## cubic ZnSe, substitutional P on the Se site, in the q = -1 charge state
r2SCAN meta-GGA results
q_Bader(Zn) averaged over 4 atoms 2.3 Å from the defect center: 0.73 e
q_Bader(Se) averaged over 11 atoms 4.0 Å from the defect center: -0.80 e

## Zn-for-W substitution in amorphous W4N, avg. over sites
r2SCAN meta-GGA results
remark: a learned potential made the glass
net Bader charge of Zn: -0.04 e
atomic volume of Zn from Bader analysis: 12.7 Å3
Zn magnetic moment: 0 Bohr magnetons
distance from Zn to its nearest neighbor: 2.40 angstrom

## MoN [Pnma], interstitial Zn (Zn_i) diffusion, lattice constants b < c < a
r2SCAN meta-GGA results
net Bader charge of the Zn atom in the transition state: 0.38 e
magnetic moment of Zn at the transition state: 0 Bohr magnetons
defect relaxation volume in the saddle-point configuration: 20.1 Å3
shortest Zn-N interatomic distance at the saddle point: 1.77 angstrom
shortest Zn-Mo interatomic distance at the saddle point: 2.25 angstrom

## wurtzite AlN [P6_3mc], complex formed by substitutional O on the N site and substitutional Zn on the Al site, charge 0, atom: Zn with 3 N at 1.96 to 1.98 Å and 1 O at 2.25 Å, part of the defect
r2SCAN meta-GGA results
ground-state q_Bader(Zn): 1.08 e